Calculated properties

DFT (r2SCAN) run on PdPtCd4MgZn (Fmm2) (remark: doubtful: it includes the strain energy of another functional's geometry) finished: E_mix (ref. PdPtCd4Zn2 and PdPtCd4Mg2, both Pmm2) = -2.218 meV/atom